Simulation summary

compound  symmetry  case  functional  remark  vacuum work function [eV]  measured
ordered Hf0.5Ti0.5Ge0.5Si1.5  -  (100)-oriented film, ca. 9 Å thick, in the ordered crystal's own setting, outermost Ge sites occupied by Pd  r2SCAN meta-GGA  -  4.11  -
TiSnS2Se2  -  sheet  HSE06 hybrid DFT  doubtful: this k-mesh is coarse for a metal  5.98  -
orthorhombic Ge2MoSi4W2(100)  #42  6.9 Å slab  r2SCAN meta-GGA  -  4.30  -
rocksalt lanthanum monoselenide(110)  #225  10.6 Å slab  DFT (PBEsol)  -  2.48  -
copper  -  (110)-oriented film, thickness ~10 Å, Rh replacing the outermost Cu atoms  DFT (PBEsol)  -  4.95  -
MoTaW  -  (100)-oriented film, ca. 8 Å thick, in the ordered crystal's own setting, outermost Mo sites occupied by Nb  DFT (PBEsol)  -  4.07  -
Pd2GeSi  Pmn21  (100) surface, 3.5 Å film  revPBE  -  4.49  -
Ru2PtCoAl2  P4mm  (110) surface, 8.2 Å film  DFT (PBEsol)  -  4.75  -
Ge2Si4W3  -  (100)-oriented film, thickness ≈ 12 Å, indexed as {112} in the underlying tetragonal cell, Pt substituted for the outermost Si  revPBE  -  4.46  -
ordered Mg0.75Cd0.25  -  (111)-oriented film, thickness ~8 Å, Bi replacing the outermost Cd atoms  rSCAN  -  3.90  -
zincblende titanium carbide(110)  #216  5.0 Å slab  DFT (PBE)  -  3.48  TiC (Fm-3m): work function 3.7 eV ((110) face)
tetragonal N5NbTi4(100)  #87  10.2 Å slab  DFT (PBE)  -  2.98  -
BiSbSeTe2  -  Zn-for-Sb substitution (Zn_Sb) in a sheet, 25% Zn doping  DFT (PBEsol)  -  5.39  -
CdO  Fm-3m  (001) surface, 11.9 Å film  DFT (PBE)  doubtful  4.96  -
cubic Cu3Ni(111)  #221  6.1 Å slab  AM05  -  4.86  -
orthorhombic CdCu2La2(100)  #65  6.5 Å slab  DFT (PBE)  -  3.22  -